{"formula": "interstitial Ta in amorphous TaN", "case": "initial guess: largest voids, structure relaxed, mean across sites", "xc": "r2SCAN", "remark": "not checked against measurements; a learned potential made the glass; an estimate, as the glass settled further at some sites", "solution energy (against bulk Ta) [eV]": 0.42}
{"formula": "interstitial Ca in amorphous Al3O3N", "case": "net charge 0, mean of per-cell minimum-energy sites", "xc": "HSE06 on r²SCAN geometries", "remark": "not checked against measurements; a learned potential made the glass", "solution energy (against a free Ca atom) [eV]": -1.64}
{"formula": "NiSi2 (nickel disilicide)", "sg": "Fm-3m, #225", "case": "Ir atom occupying a Si lattice site (IrSi), chemical potentials bounded by the elemental phases or spontaneous vacancy formation, competing compounds not considered", "xc": "r2SCAN", "remark": "not checked against measurements; may not be converged with the cell's size", "solution energy (Ni-rich, Ir from bulk Ir) [eV]": -1.16, "solution energy (Si-rich, Ir from bulk Ir) [eV]": -0.99}
{"formula": "TiC (titanium carbide)", "sg": "Fm-3m, #225", "case": "Y atom occupying a Ti lattice site (YTi), chemical potentials bounded by the elemental phases or spontaneous vacancy formation, competing compounds not considered", "xc": "r2SCAN", "remark": "not checked against measurements", "solution energy (Ti-rich, Y from bulk Y) [eV]": 2.17, "solution energy (C-rich, Y from bulk Y) [eV]": 1.37}
{"formula": "Ta2C (tantalum hemicarbide)", "sg": "P-3m1, #164", "case": "O interstitial defect (O_{i}), most stable configuration, O chemical potential from H2O (reactant) and H2 (product)", "xc": "PBEsol on rescaled r²SCAN geometries", "remark": "not checked against measurements", "solution energy (without zero-point energy) [eV]": 0.20, "solution energy (with zero-point energy from r2SCAN) [eV]": -0.01}
{"formula": "Pd2Si", "sg": "P-62m", "case": "interstitial Mg", "xc": "r2SCAN", "remark": "not checked against measurements", "solution energy (against bulk Mg) [eV]": -0.26}
{"formula": "RuSi (ruthenium monosilicide)", "sg": "Pm-3m, #221", "case": "Ca atom occupying a Si lattice site (CaSi)", "xc": "optB86b-vdW on r²SCAN geometries", "remark": "not checked against measurements; may not be converged with the cell's size", "solution energy (against bulk Ca and bulk Si) [eV]": 1.03}
{"formula": "Ta4N5", "sg": "I4/m", "case": "interstitial K", "xc": "RPBE on r²SCAN geometries", "remark": "not checked against measurements", "solution energy (against bulk K) [eV]": 4.66}
{"formula": "VSi2 (vanadium disilicide)", "sg": "P6222, #180", "case": "O at a vacancy trap on the V sublattice, O coordinated by 3 Si, vacancy formation energy included, O from H2O releasing H2, removed V referenced to elemental V", "xc": "r2SCAN", "remark": "not checked against measurements", "solution energy (without zero-point energy) [eV]": 4.13, "solution energy (with zero-point energy) [eV]": 3.91}
{"formula": "Al (aluminum)", "sg": "Fm-3m, #225", "case": "I–vacancy complex, I coordination: 12 Al, incl. E_f(vacancy), I source: I2 gas", "xc": "r²SCAN+rVV10 on rescaled r²SCAN geometries", "remark": "not checked against measurements", "solution energy (without zero-point energy) [eV]": 3.02, "solution energy (with zero-point energy from r2SCAN) [eV]": 3.03}
{"formula": "Co", "sg": "Fm-3m", "case": "interstitial Br, ferromagnetic, most stable site, Br taken from HBr with release of H2", "xc": "r²SCAN on rescaled RPBE geometries", "remark": "not checked against measurements; the small cell strains the interstitial, raising its energy; this functional tends to overestimate metals' moments", "solution energy (without zero-point energy) [eV]": 7.61, "solution energy (with zero-point energy from RPBE) [eV]": 7.62}
{"formula": "NbSi2 (niobium disilicide)", "sg": "P6222, #180", "case": "Re atom occupying a Nb lattice site (ReNb)", "xc": "r2SCAN", "remark": "not checked against measurements", "solution energy (against bulk Re and bulk Nb) [eV]": 0.91}
{"formula": "interstitial Bi in amorphous TiN", "case": "initial guess: largest voids, structure relaxed, mean across sites", "xc": "PBEsol on r²SCAN geometries", "remark": "not checked against measurements; a learned potential made the glass", "solution energy (against bulk Bi) [eV]": 1.82}
{"formula": "interstitial Rh in amorphous As2Se3", "case": "charge state +1, E_F at midgap, averaged over the lowest-energy site of each cell", "xc": "PBEsol on r²SCAN geometries", "remark": "not checked against measurements; a learned potential made the glass; the guest binds to a flaw of the glass in some cells", "solution energy (against bulk Rh) [eV]": -0.53, "solution energy (against a free Rh atom) [eV]": -7.20}
{"formula": "W2C (ditungsten carbide)", "sg": "P-31m, #162", "case": "Ge interstitial defect (Ge_{i})", "xc": "optB86b-vdW on r²SCAN geometries", "remark": "not checked against measurements", "solution energy (against bulk Ge) [eV]": 4.93}
{"formula": "MoP", "sg": "P-6m2", "case": "interstitial Zn", "xc": "PBEsol on r²SCAN geometries", "remark": "not checked against measurements", "solution energy (against bulk Zn) [eV]": 4.55}
{"formula": "an extra W atom in amorphous GeSe", "case": "charge +3, Fermi level at mid-gap, mean over cells' lowest sites", "xc": "DD-PBE0 on r²SCAN geometries", "remark": "not checked against measurements; a learned potential made the glass", "solution energy (against a free W atom) [eV]": -6.23}
{"formula": "IrSi (iridium monosilicide)", "sg": "Pnma, #62", "case": "K atom occupying a Si lattice site (KSi)", "xc": "PBEsol on r²SCAN geometries", "remark": "not checked against measurements; may not be converged with the cell's size", "solution energy (against bulk K and bulk Si) [eV]": 6.20}
{"formula": "normal-density amorphous SiO2 prepared by bond switching with a single Co interstitial", "case": "charge state -1, E_F at midgap, averaged over the lowest-energy site of each cell", "xc": "DD-PBE0 on r²SCAN geometries", "remark": "not checked against measurements; the glass is a bond-switching model", "solution energy (against a free Co atom) [eV]": 2.53}
{"formula": "TaC (tantalum carbide)", "sg": "Fm-3m, #225", "case": "Sn atom occupying a Ta lattice site (SnTa), chemical potentials bounded by the elemental phases or spontaneous vacancy formation, competing compounds not considered", "xc": "r2SCAN", "remark": "not checked against measurements", "solution energy (Ta-rich, Sn from bulk Sn) [eV]": 4.78, "solution energy (C-rich, Sn from bulk Sn) [eV]": 4.15}
{"formula": "TaN (tantalum nitride)", "sg": "P-62m, #189", "case": "Br interstitial defect (Br_{i}), lowest-energy site, Br kicks out N and occupies its site, Br coordinated by 5 Ta and 4 N, host N displaced off-lattice, Br referenced to gas-phase Br2", "xc": "r²SCAN+rVV10 on rescaled r²SCAN geometries", "remark": "not checked against measurements; the small cell strains the interstitial, raising its energy", "solution energy (without zero-point energy) [eV]": 8.93, "solution energy (with zero-point energy from r2SCAN) [eV]": 8.97}
{"formula": "TiSi2", "sg": "Cmcm", "case": "He trapped at a vacancy of Ti, He next to 10 Si, including the vacancy's formation, He taken from He gas, removed Ti referred to the pure element", "xc": "r²SCAN+rVV10 on rescaled r²SCAN geometries", "remark": "not checked against measurements", "solution energy (without zero-point energy) [eV]": 4.10, "solution energy (with zero-point energy from r2SCAN) [eV]": 4.20}
{"formula": "TiAlN2", "sg": "I41/amd", "case": "I trapped at a vacancy of Ti, I next to 6 N and 3 Ti, one Al atom moved from its own site to a site of Ti, including the vacancy's formation, I taken from HI with release of H2, removed Ti referred to the pure element", "xc": "RPBE on rescaled r²SCAN geometries", "remark": "not checked against measurements", "solution energy (without zero-point energy) [eV]": 11.87, "solution energy (with zero-point energy from r2SCAN) [eV]": 11.90}
{"formula": "Ru (ruthenium)", "sg": "P63/mmc, #194", "case": "S interstitial defect (S_{i}), lowest-energy site, S coordinated by 6 Ru, relative to gas-phase S2", "xc": "RPBE on rescaled r²SCAN geometries", "remark": "not checked against measurements; the small cell strains the interstitial, raising its energy", "solution energy (without zero-point energy) [eV]": 3.37, "solution energy (with zero-point energy from r2SCAN) [eV]": 3.43}
{"formula": "NbC (niobium carbide)", "sg": "Fm-3m, #225", "case": "one O atom captured by the C monovacancy, O coordinated by 6 Nb, vacancy formation energy included, O from H2O releasing H2, removed C referenced to elemental C", "xc": "PBEsol on rescaled r²SCAN geometries", "remark": "not checked against measurements; the defect's cell may have distorted, which slightly raises its energy", "solution energy (without zero-point energy) [eV]": -0.14, "solution energy (with zero-point energy from r2SCAN) [eV]": -0.38}
{"formula": "Ti2CN", "sg": "I41/amd", "case": "interstitial Ta, an ordered alloy", "xc": "r2SCAN", "remark": "not checked against measurements; it pushes an atom of Ti off its site", "solution energy (against bulk Ta) [eV]": 9.11}
{"formula": "Ag (silver)", "sg": "Fm-3m, #225", "case": "substitutional Sc impurity (ScAg)", "xc": "optB86b-vdW on r²SCAN geometries", "remark": "not checked against measurements", "solution energy (against bulk Sc) [eV]": -0.80}
{"formula": "Mo3Si (trimolybdenum silicide)", "sg": "Pm-3n, #223", "case": "La atom occupying a Si lattice site (LaSi), chemical potentials bounded by the elemental phases or spontaneous vacancy formation, competing compounds not considered", "xc": "RPBE on r²SCAN geometries", "remark": "not checked against measurements", "solution energy (Mo-rich, La from bulk La) [eV]": 5.00, "solution energy (Si-rich, La from bulk La) [eV]": 6.22}
{"formula": "added Mo atom in borophosphosilicate glass, 3 B + 2 P per 14 Si", "case": "charge state +1, E_F at midgap, averaged over the lowest-energy site of each cell", "xc": "r2SCAN", "remark": "not checked against measurements; the glass is a bond-switching model", "solution energy (against bulk Mo) [eV]": 3.32, "solution energy (against a free Mo atom) [eV]": -2.29}
{"formula": "PtAl2", "sg": "Fm-3m", "case": "Ti on Pt's site", "xc": "RPBE on r²SCAN geometries", "remark": "not checked against measurements", "solution energy (against bulk Ti and bulk Pt) [eV]": 4.21}
{"formula": "Ir interstitial in amorphous SiBCN with an H content of 8%", "case": "charge state -1, E_F at midgap, averaged over the lowest-energy site of each cell", "xc": "DD-PBE0 on r²SCAN geometries", "remark": "not checked against measurements; the glass is a bond-switching model; the guest binds to a flaw of the glass in some cells; the glass settled further in some cells", "solution energy (against a free Ir atom) [eV]": -6.71}
{"formula": "IrO2 (iridium oxide)", "sg": "P42/mnm, #136", "case": "Fe atom occupying an O lattice site (FeO)", "xc": "optB86b-vdW on r²SCAN geometries", "remark": "not checked against measurements", "solution energy (against bulk Fe and O2) [eV]": 4.58}